Calculated properties

r²SCAN+D3(BJ)-ATM run on rhombohedral ordered In0.5GaAl0.5O3 in R-3, #148 finished: static εr = 13.0